Computed values

hexagonal lanthanum tribromide | r²SCAN+rVV10 | incompressibility: 33 GPa
sodium pentafluoroantimonate (Na2SbF5) [No. 19] | r²SCAN | incompressibility: 21 GPa
Ni5 V1 [No. 12] | r²SCAN | incompressibility: 234 GPa
Ba3 Cu2 Er2 O10 Pt1 [No. 12] | r²SCAN | incompressibility: 120 GPa
Pd1 Pt5 Se12 [No. 12] | r²SCAN+rVV10 | incompressibility: 46 GPa
MnP2S8 [P-1] | r²SCAN+rVV10 | incompressibility: 23 GPa
Ni5Cr(PO4)6 [R3] | r²SCAN+U | incompressibility: 110 GPa
Au1 Ba1 Bi1 Sr1 [No. 216] | r²SCAN+rVV10 | incompressibility: 38 GPa
Bi2 Mn3 O2 Sr2 [No. 139] | r²SCAN | incompressibility: 56 GPa
La5 Rh1 Te4 [No. 139] | r²SCAN+rVV10 | incompressibility: 56 GPa
Ba2 Fe1 O6 Zr1 [No. 225] | r²SCAN+U | incompressibility: 151 GPa
Ag1 Ba4 Pd3 [No. 25] | r²SCAN | incompressibility: 30 GPa